DFT results

ordered Hf0.5Zr0.5O2 [Pc], Si incorporated on the Hf sublattice complexed with W incorporated on the Hf sublattice, polar orthorhombic phase, Hf and Zr in alternate (001) planes, charge 0, spin 1, about C1 symmetry, nucleus: Si with 4 O at 1.65 to 1.70 Å, part of the defect, 4.15 Å from the atom with the most spin
functional: DFT-HSE06
remark: the isotropic part lacks core polarization
isotropic ²⁹Si hyperfine coupling a: -0.45 MHz
axial ²⁹Si hyperfine coupling b (A∥ = a + 2b): -0.26 MHz